DFT results

Cu/TaN/Cu trilayer of fcc Cu(111) and Ta-terminated rock-salt TaN(111), 11 atomic planes thick, listed from the bottom up, matched at 13:9:13 surface cells, strained by up to 1.5%, each crystal's close-packed rows turned from the last one's by 14° then 14°, the two leads aligned by LAK + Landauer transport (remark: the same calculation in r2SCAN missed its lab check on sharp joins of pure metals; an idealized interface; a lower structure may exist) -> specific resistance 3.14 fΩ m², mean electron reflection probability 77.8 %, Landauer conductance per area 0.2478 ×10¹⁵ S/m²
twin boundary on the (42-63) plane of hcp Ru by r2SCAN + Landauer transport (remark: this method missed its lab check) -> specific resistance 0.779 fΩ m², mean electron reflection probability 54.8 %, Landauer conductance per area 0.7036 ×10¹⁵ S/m²
Σ51 (551)[1-10] symmetric tilt grain boundary in fcc Cu by r2SCAN + Landauer transport (remark: this method missed its lab check) -> specific resistance 0.123 fΩ m², mean electron reflection probability 12.6 %, Landauer conductance per area 1.020 ×10¹⁵ S/m²
[1-210]-tilt symmetric grain boundary on (20-23) in hcp-Re by PBEsol + Landauer transport (remark: the same calculation in r2SCAN missed its lab check) -> specific resistance 0.890 fΩ m², mean electron reflection probability 53.7 %, Landauer conductance per area 0.6036 ×10¹⁵ S/m²
Σ3 (111)[1-10] symmetric tilt grain boundary (coherent twin) in fcc Au by PBEsol + Landauer transport (remark: the same calculation in r2SCAN missed its lab check) -> specific resistance 0.0403 fΩ m², mean electron reflection probability 3.28 %, Landauer conductance per area 0.8131 ×10¹⁵ S/m²
Σ49 (9-14)[11-2] symmetric tilt grain boundary in bcc Mo by PBEsol + Landauer transport (remark: the same calculation in r2SCAN missed its lab check) -> specific resistance 0.817 fΩ m², mean electron reflection probability 50.6 %, Landauer conductance per area 0.6199 ×10¹⁵ S/m²
Σ5 (430)/(100)[001] asymmetric tilt grain boundary in fcc Ir by PBEsol + Landauer transport (remark: the same calculation in r2SCAN missed its lab check) -> specific resistance 0.743 fΩ m², mean electron reflection probability 60.3 %, Landauer conductance per area 0.8115 ×10¹⁵ S/m²
fcc Rh(111)/B (3.6 atoms/nm²)/fcc Rh(111) interface, listed from the bottom up, close-packed rows parallel, the two leads aligned by LAK + Landauer transport (remark: the same calculation in r2SCAN missed its lab check on sharp joins of pure metals; an idealized interface) -> specific resistance 0.132 fΩ m², mean electron reflection probability 22.6 %, Landauer conductance per area 1.715 ×10¹⁵ S/m²
Σ57 (227)[1-10] symmetric tilt grain boundary in bcc W by PBEsol + spin-orbit coupling + Landauer transport (remark: the same calculation in r2SCAN missed its lab check) -> specific resistance 1.65 fΩ m², mean electron reflection probability 57.1 %, Landauer conductance per area 0.3452 ×10¹⁵ S/m²
the (323) twin boundary in θ-CuAl2 by LAK + Landauer transport (remark: the same calculation in r2SCAN missed its lab check on pure metals' clean boundaries; may include another fault beside the boundary) -> specific resistance 1.19 fΩ m², mean electron reflection probability 53.2 %, Landauer conductance per area 0.4452 ×10¹⁵ S/m²
asymmetric 52.2° grain boundary (3 -4 0)/(2 -11 10) (Σ75) in CsCl-type IrAl by r2SCAN + Landauer transport (remark: this method missed its lab check on pure metals' clean boundaries; a form of nearly equal energy has another resistance; may not be converged) -> specific resistance 9.71 fΩ m², mean electron reflection probability (incident from the (3 -4 0) grain) 74.9 %, mean electron reflection probability (incident from the (2 -11 10) grain) 75.1 %, Landauer conductance per area 0.07721 ×10¹⁵ S/m²
CsCl-type NiAl(110) / about 10 Å of melt-quenched W2C / CsCl-type NiAl(110) junction, the lowest in energy of 3 small samples, listed from the bottom up, close-packed rows parallel by LAK + Landauer transport (remark: the same calculation in r2SCAN missed its lab check on sharp joins of pure metals; a learned potential made the glass; the film is partly ordered) -> specific resistance 2.99 fΩ m², mean electron reflection probability 75.4 %, Landauer conductance per area 0.2518 ×10¹⁵ S/m²
Σ19 (116)[1-10] symmetric tilt grain boundary in fcc Al by LAK + Landauer transport (remark: the same calculation in r2SCAN missed its lab check; a lower structure may exist) -> specific resistance 0.355 fΩ m², mean electron reflection probability 33.7 %, Landauer conductance per area 0.9480 ×10¹⁵ S/m²
Σ57 (558)[1-10] symmetric tilt grain boundary in bcc Nb by r2SCAN + Landauer transport (remark: this method missed its lab check; may not be converged) -> specific resistance 0.504 fΩ m², mean electron reflection probability 48.6 %, Landauer conductance per area 0.9644 ×10¹⁵ S/m²
(31-44) twin boundary in WC-type WC by PBEsol + Landauer transport (remark: the same calculation in r2SCAN missed its lab check on pure metals' clean boundaries) -> specific resistance 5.38 fΩ m², mean electron reflection probability 61.9 %, Landauer conductance per area 0.1150 ×10¹⁵ S/m²
Ti-terminated rock-salt TiN(111) / C11b MoSi2(110) junction, listed from the bottom up, matched at 7:3 surface cells, strained by up to 0.6%, each crystal's close-packed rows turned from the last one's by 19° by r2SCAN + Landauer transport (remark: this method missed its lab check on sharp joins of pure metals; an idealized interface; sensitive to the cell, as the crystal has few channels) -> specific resistance 9.46 fΩ m², mean electron reflection probability (incident from the lower TiN) 94.7 %, mean electron reflection probability (incident from the upper MoSi2) 38.1 %, Landauer conductance per area 0.07018 ×10¹⁵ S/m²